Simulation summary

[r²SCAN with semicore states] a-InGaZnO₄, O atom (bonded to 1 In, 1 Ga and 2 Zn at 1.86 to 2.25 Å), sample 1, generated by quenching, no defect introduced (remark: such values missed their lab check; a learned potential made the glass): C_Q(¹⁷O) = 2.65 MHz